Calculated properties

r²SCAN+rVV10 gives CsHg₂NaS₃ [#25] a density of 5.74 g/cm³, an energy above competing phases of 112 meV/atom and a cohesive energy of 2.50 eV/atom.
r²SCAN+rVV10 predicts that Cs₃HO₈Se₂ phase III has a magnetic moment of 0.00 μB per atom.
r²SCAN gives InLiNa [#82] a density of 3.06 g/cm³, a cohesive energy of 1.90 eV/atom and a states at Fermi level of 0.025 per eV per atom.
r²SCAN predicts that BeNaSb [#187] has a formation energy of -0.27 eV per atom.
r²SCAN predicts that Ni₃Sb [#139] (no spin) has a formation energy of -0.09 eV per atom. In experiments on Ni3Sb (δ, Pmmn), the formation enthalpy is -75.3 kJ/mol.
HSE06 gives LiNaTe [#216] a calculated band gap of 3.07 eV.
r²SCAN+U fit to orders, Monte Carlo predicts that AgF₆Ni₂Rb [#225] has a Néel temperature by the fit to orders of 189 K.
r²SCAN predicts that CuPtSc [#129] has a magnetic moment of 0.00 μB per atom.
r²SCAN gives F₆SrTh [#65] a volume of 13.6 Å³ per atom.
r²SCAN+rVV10 gives CdK₄P₂ [#166] a bulk modulus of 19 GPa.
HSE06 gives LaYNCl3 [P21/m] a formation energy of -2.31 eV per atom.
HISS predicts that Nowotny–Juza LiPZn has a calculated band gap by HISS of 2.20 eV and a calculated excess of the least direct gap over the band gap by HISS of 0.64 eV. Experiment gives it a band gap of 2.04 eV (direct).
r²SCAN gives Cu₂S₅Sr₁₃ [#156] a magnetic moment of 0.00 μB per atom.
r²SCAN predicts that AgLi₂Sn [#216] has a formation energy of -0.37 eV per atom.
r²SCAN gives KMnNiS₂ [#129] a density of 3.67 g/cm³, an energy above competing phases of 153 meV/atom, a cohesive energy of 3.82 eV/atom and a states at Fermi level of 0.55 per eV per atom.
PBE gives PaUV [#194] a volume of 18.8 Å³ per atom.